We ran r2SCAN on Cs2KPu3O12 (R-3m) and found that its sizes of spin moments (with spin-orbit coupling, Pu) is 0.95 μB and its net spin moment (with spin-orbit coupling) is 0.97 μB per formula unit.
We ran r2SCAN+U on NaCoF4 (P21/c) and found that its distance to the next valence band of its spin is 0.07 eV.
When Pr4N2Se3 (C2/c) is calculated with r2SCAN, the distance to the next valence band is 0.07 eV.
We ran r2SCAN on MoCoRu2 (P4/mmm) and found that its elastic constant (C11) is 362 GPa, its elastic constant (C12) is 203 GPa, its elastic constant (C13) is 209 GPa, its elastic constant (C33) is 406 GPa, its elastic constant (C44) is 195 GPa and its elastic constant (C66) is 213 GPa.
We ran r2SCAN+U on BaLa3Cr3TiO12 (P2/c) and found that its volume is 12 Å³ per atom.
We ran r2SCAN on LaMgRu (Cmce) and found that its interband ε2 (3 eV) is 14 and its interband ε2 (5 eV) is 6.4.
We ran r2SCAN+U on Ba2CePuO6 (P21/c) and found that its formation energy is -3.4 eV per atom.
When MgAlBO4 (Pnma) is calculated with r2SCAN shifted to the HSE06 gap, the onset of direct absorption at 1 per μm is 8.40 eV, the theoretical onset above band gap is 0.15 eV, the onset of direct absorption at 10 per μm is 8.90 eV, the direct absorption at 589 nm is 0.00 per μm and the efficiency of an ideal solar cell 0.5 μm thick by direct absorption is 0.0 %.
When Zr2Rh2Cu2InAl (P-4m2) is calculated with r2SCAN, the mean Bader basin volume (Zr) is 13.3 Å³, the mean Bader basin volume (Rh) is 22.2 Å³, the mean Bader basin volume (Cu) is 15.3 Å³, the mean Bader basin volume (In) is 17.9 Å³ and the mean Bader basin volume (Al) is 9.1 Å³.
When RaMnAm2S5 (I4/mcm) is calculated with r2SCAN, the nearest neighbours (Mn–S) is 2.31 Å, the nearest neighbours (Am–S) is 2.78 Å and the nearest neighbours (Ra–S) is 3.41 Å.
We ran r2SCAN+U on CaMg30NiO32 (P4/mmm) and found that its nearest neighbours (Mg–O) is 2.01 Å, its nearest neighbours (Ni–O) is 2.10 Å and its nearest neighbours (Ca–O) is 2.22 Å.
When ordered TlI0.25Cl0.75 (Cmmm) is calculated with r2SCAN+rVV10, the electrons per atom (filled shells, Tl 6s) is 1.9, the band centre from the valence band top (filled shells, Tl 6s) is -3.96 eV, the electrons per atom (filled shells, Tl 6p) is 0.8, the electrons per atom (filled shells, I 5p) is 5.2, the band centre from the valence band top (filled shells, I 5p) is -1.78 eV and the electrons per atom (filled shells, Cl 3p) is 5.4.
When BaMg3(P2O7)2 (P21/c) is calculated with HSE06, the theoretical least direct gap is 7.32 eV and the theoretical band gap with spin-orbit coupling is 7.29 eV.
When KGd(SO4)2·H2O (P21/c) is calculated with r2SCAN, the electrons per atom (filled shells, H 1s) is 0.3, the band centre from the valence band top (filled shells, H 1s) is -6.83 eV, the electrons per atom (filled shells, S 3p) is 1.2, the band centre from the valence band top (filled shells, S 3p) is -5.95 eV, the electrons per atom (filled shells, O 2p) is 4.9 and the band centre from the valence band top (filled shells, O 2p) is -2.77 eV.
We ran r2SCAN + SOC on PbTiO3 (lead titanate) (Cc) and found that its valence spin splitting is 16 meV, its conduction spin splitting is 13 meV and its conduction spin splitting coefficient α is 0.16 eV Å.
When Nb2BC (Cmcm) is calculated with r2SCAN, the field gradient Vzz (B) is -0.40 ×10²¹ V/m², the field gradient's asymmetry (B) is 0.70, the quadrupole coupling size (B) is 0.394 MHz, the highest NQR line (B) is 0.212 MHz, the field gradient Vzz (C) is -0.92 ×10²¹ V/m² and the field gradient's asymmetry (C) is 0.05.